Calculated properties

We ran HSE06-D3(BJ)//r2SCAN+rVV10 on the reaction OH* + HCOOH → O2CH* + H2O (surface group's replacement) on hydroxylated rutile SnO2(110), with 4.7 terminal OH and 4.7 bridging OH per nm² (1.29 nm² cell) (remark: not checked against measurements; sensitive to the slab's thickness) and found that its activation barrier (from the adsorbed state) is 1.17 eV, its transition-state energy (relative to the separated reactants) is 0.38 eV and its reverse barrier (from the adsorbed products) is 1.14 eV. We ran harmonic transition-state theory on optB88-vdW//rev-vdW-DF2 on the reaction Rh(EtCp)(cod)* → Rh(cyclo[C(CHCH3)CHCHCHCH])(cod)* + H* on Rh(211) precovered with 11.2 H per nm² (1.78 nm² cell, cod: 1,5-cyclooctadiene) (remark: the same calculation in rev-vdW-DF2 missed its lab check on clean surfaces' barriers; an adsorbate's ring lies on the surface, and has nearly left its metal; may be too fast, as any rise to the separated fragments isn't counted) and found that its log10 of the forward rate constant in s⁻¹ (200 °C) is 6.1, its log10 of the forward rate constant in s⁻¹ (300 °C) is 7.3 and its log10 of the forward rate constant in s⁻¹ (400 °C) is 8.1.